Computed values

Task: estimate the GGA-PBE result for monoclinic MoYSbO6 (#4).
Answer: net magnetic moment μ 0.00 μB per atom

Task: estimate the r²SCAN result for triclinic Si5P4H10 (#1).
Answer: mean atomic volume 18.0 Å³ per atom